At the MACE-MPA-0 (machine-learned potential) level, trigonal SnTiTe [P3m1] shows a ΔEf of -0.30 eV atom⁻¹.

At the DFT (PBEsol) level, monoclinic Ca4GeN4 [P21/c] (-3% (010) biaxial strain) shows an atomic volume of 14.5 Å3/atom.